reaction Ir(hfac)(CO)2* → Ir(hfac)(CO)* + CO* on Ir(111) precovered with 5.6 NH per nm², 1.61 nm² cell, hfac: hexafluoroacetylacetonate
functional: optB88-vdW//rev-vdW-DF2
remark: the same calculation in rev-vdW-DF2 missed its lab check on clean surfaces' barriers; the layer has a lower arrangement that the search missed; the barrier may be too high, as the path starts above the reactants' lowest state; counts from the reactant's rearranged layer; the top may be too high, as its layer is in a higher form than the reactant's; the search may have missed a lower arrangement of the layer
apparent activation barrier, referenced to the gas-phase reactant: -2.04 eV
ΔEa,app (covered − clean), with gas-phase reference states: 0.51 eV

reaction Rh(EtCp)(cod)* → Rh(cod)* + (EtCp)* on Rh(211) precovered with 7.3 CO per nm², 1.78 nm² cell, cod: 1,5-cyclooctadiene
functional: RPBE//rev-vdW-DF2
apparent activation barrier, referenced to the gas-phase reactant: 3.20 eV